Compound & Case & Theory & Remark & Result \\
\hline
gaseous Mn(MeCp) & name: (methylcyclopentadienyl)manganese & B2GP-PLYP-D3(BJ)//ωB97X-D3(BJ) & - & VIE 6.81 eV \\
gaseous Sb(OH)3 & name: trihydroxoantimony & B2GP-PLYP-D3(BJ)//ωB97X-D3(BJ) & not checked against measurements & VIE 10.49 eV; adiabatic ionisation energy 9.76 eV; adiabatic electron affinity EA_ad 0.15 eV; vertical detachment energy of the anion 1.83 eV \\
gaseous TiMeF2 & name: difluoro(methyl)titanium & r2SCAN-D4//ωB97X-D3(BJ) & not checked against measurements & VIE 8.49 eV; adiabatic ionisation energy 8.06 eV; vertical electron affinity 0.62 eV \\
gaseous HfCl3(NHMe) & name: trichloro(methylamido)hafnium & B2GP-PLYP-D3(BJ)//ωB97X-D3(BJ) & not checked against measurements & VIE 9.68 eV; adiabatic ionisation energy 9.06 eV; vertical electron affinity -0.10 eV; adiabatic electron affinity EA_ad 0.56 eV; vertical detachment energy of the anion 1.96 eV \\
gaseous V(iPr)Cl3 & name: trichloro(isopropyl)vanadium & PBE0-D3(BJ)//ωB97X-D3(BJ) & not checked against measurements & VIE 8.61 eV; AIE (cation rearranges) 8.19 eV; vertical electron affinity 2.65 eV; adiabatic electron affinity EA_ad 3.15 eV; vertical detachment energy of the anion 3.57 eV \\
gaseous Al(CF3)3 & name: tris(trifluoromethyl)aluminium & PBE0-D3(BJ)//ωB97X-D3(BJ) & - & VIE 11.54 eV \\
gaseous NiF & name: nickel monofluoride & PBE0-D3(BJ)//ωB97X-D3(BJ) & not checked against measurements & VIE 9.24 eV; adiabatic ionisation energy 9.10 eV \\
gaseous TaCl4(NEtMe) & name: tetrachloro(ethylmethylamido)tantalum & B2GP-PLYP-D3(BJ)//ωB97X-D3(BJ) & not checked against measurements & VIE 9.71 eV; vertical electron affinity 1.55 eV; adiabatic electron affinity EA_ad 1.84 eV; vertical detachment energy of the anion 2.19 eV \\
gaseous BMeF & name: fluoro(methyl)boron & PBE0-D3(BJ)//ωB97X-D3(BJ) & not checked against measurements & VIE 8.50 eV; vertical electron affinity -0.01 eV; adiabatic electron affinity EA_ad 0.19 eV; vertical detachment energy of the anion 0.48 eV \\
gaseous SiH2(SH) & name: dihydrido(sulfanyl)silicon & PBE0-D3(BJ)//ωB97X-D3(BJ) & not checked against measurements & VIE 8.25 eV; adiabatic ionisation energy 7.40 eV; vertical electron affinity 0.87 eV; adiabatic electron affinity EA_ad 1.62 eV; vertical detachment energy of the anion 2.24 eV \\
gaseous BMe(OEt) & name: ethoxo(methyl)boron & CCSD(T)//ωB97X-D3(BJ) & not checked against measurements & VIE 7.24 eV; adiabatic ionisation energy 5.59 eV; adiabatic electron affinity EA_ad 0.24 eV; vertical detachment energy of the anion 0.49 eV \\
gaseous InH2(NHMe) & name: dihydrido(methylamido)indium & CCSD(T)//ωB97X-D3(BJ) & not checked against measurements & VIE 8.49 eV; adiabatic ionisation energy 7.94 eV; adiabatic electron affinity EA_ad 0.34 eV; vertical detachment energy of the anion 1.03 eV \\
gaseous ZrCpCl2 & name: dichloro(cyclopentadienyl)zirconium & B2GP-PLYP-D3(BJ)//ωB97X-D3(BJ) & not checked against measurements & VIE 6.91 eV; adiabatic ionisation energy 6.85 eV; vertical electron affinity 0.67 eV \\
gaseous Nb(NtBu)H3 & name: (tert-butylimido)trihydridoniobium & ωB97M-V//ωB97X-D3(BJ) & not checked against measurements & VIE 9.74 eV; AIE (cation rearranges) 7.46 eV; vertical electron affinity 0.59 eV; adiabatic electron affinity EA_ad 1.11 eV; vertical detachment energy of the anion 1.45 eV \\
gaseous CF3CF=CHF & name: (Z)-1,2,3,3,3-pentafluoropropene & CCSD(T)//ωB97X-D3(BJ) & - & VIE 11.24 eV; adiabatic ionisation energy 10.68 eV \\
gaseous LaHCl2 & name: dichlorohydridolanthanum & r2SCAN-D4//ωB97X-D3(BJ) & not checked against measurements & VIE 9.17 eV; adiabatic ionisation energy 8.59 eV; vertical electron affinity 1.23 eV; adiabatic electron affinity EA_ad 1.29 eV; vertical detachment energy of the anion 1.41 eV \\